DFT results

r2SCAN+rVV10//rev-vdW-DF2 predicts that CHC(C)NH<sub>2</sub> adsorbed on the Co(0001) surface (remark: the same calculation in rev-vdW-DF2 missed its lab check) has a formation energy (against CH4(g), NH3(g) and H2(g)) of 4.46 eV.

r2SCAN+rVV10//rev-vdW-DF2 predicts that CH<sub>2</sub>C(CH)OH adsorbed on the Ir(111) surface (remark: the same calculation in rev-vdW-DF2 missed its lab check) has a formation energy (against CH4(g), H2O(g) and H2(g)) of 2.63 eV.

optB88-vdW//rev-vdW-DF2 predicts that Ta(NH2)(HF)F3 adsorbed on N-terminated ε-TaN(10-11) (remark: the same calculation in rev-vdW-DF2 missed its lab check) has a formation energy (against Ta(s), HF(g), NH3(g) and H2(g)) of -8.00 eV.

RPBE//rev-vdW-DF2 predicts that SiHF adsorbed on Ni/Si-terminated NiSi(010) (axes b < a < c) (remark: the same calculation in rev-vdW-DF2 missed its lab check) has a formation energy (against HF(g), SiH4(g) and H2(g)) of -1.72 eV.

HISS gives O_i in a-InGaZnO<sub>4</sub> (quench rate 270 K/ps) (at a site where it rests at charge 0 as a peroxide ion, with O bonded to Ga at 2.10 Å, In at 2.19 Å, Ga at 2.28 Å, and O bonded to In at 2.22 Å, In at 2.24 Å, Fermi level at the conduction band minimum, against ½O2) (remark: a learned potential made the glass; not checked against measurements, and a related check on crystals missed; one site in one model) a formation energy (charge 0) of 0.92 eV.

RPBE//rev-vdW-DF2 gives Ti(cyclo[CCHCHCHCHCH])(C6H6) adsorbed on Si-terminated C54-TiSi2(111) (remark: the same calculation in rev-vdW-DF2 missed its lab check) a formation energy (against Ti(s), CH4(g) and H2(g)) of 14.62 eV.

hybrid DFT (HSE06) predicts that amorphous indium gallium zinc oxide (In:Ga:Zn = 1:3:2 in atomic ratio) with interstitial hydrogen (mean over 3 sites with 2 Ga around the hydroxyl's O, Fermi level at the conduction band minimum, against ½H2) (remark: a learned potential made the glass; not checked against measurements) has a formation energy (charge +1) of -0.16 eV.

rev-vdW-DF2 gives RuCp(CO) adsorbed on Ru(10-11) (remark: this method missed its lab check) a formation energy (against Ru(s), CH4(g), H2O(g) and H2(g)) of 4.88 eV.

hybrid DFT (HSE06) gives substitutional N at the O site in a-InGaZnO with In:Ga:Zn = 5:1:6 (site: O, original bonds: In 1.99/2.19/2.20/2.24 Å, Fermi level: CBM, reference states: ½N<sub>2</sub> and ½O<sub>2</sub>) (remark: a learned potential made the glass; not checked against measurements, and a related check on crystals missed; a single hole may be bound too weakly; one site in one model) a formation energy (charge 0) of 4.83 eV.

RPBE//rev-vdW-DF2 gives CH3CH2CH2 adsorbed on Sc/Si-terminated ScSi(010) (axes c < a < b) (remark: the same calculation in rev-vdW-DF2 missed its lab check; the program warned about an electronic state) a formation energy (against CH4(g) and H2(g)) of 2.11 eV.

RPBE//rev-vdW-DF2 predicts that CHCHCO adsorbed on the Rh(211) surface (remark: the same calculation in rev-vdW-DF2 missed its lab check) has a formation energy (against CH4(g), H2O(g) and H2(g)) of 4.34 eV.

r2SCAN+rVV10//rev-vdW-DF2 predicts that Co(CO) on Co/Si-terminated CoSi(100) with 13.7 preadsorbed Si atoms per nm² (supercell area of 1.17 nm²) (remark: the same calculation in rev-vdW-DF2 missed its lab check on clean surfaces; the slab's lower magnetic state isn't used) has a formation energy (against Co(s), CH4(g), H2O(g) and H2(g)) of 0.98 eV.